DFT results

- chromium palladium platinum phosphide (CrPd₄PtP) (space group P4/mmm): r²SCAN states at Fermi level with spin-orbit coupling 0.46 per eV per atom
- HfTi2Mo (space group P4/mmm): r²SCAN states at Fermi level with spin-orbit coupling 1.56 per eV per atom
- intermetallic Hf₄Fe₂In₃Sn₂ (space group P2/m): r²SCAN states at Fermi level with spin-orbit coupling 0.33 per eV per atom
- NbFe2Ir (space group P4/mmm): r²SCAN states at Fermi level with spin-orbit coupling 0.65 per eV per atom, cohesive energy with spin-orbit coupling 5.66 eV/atom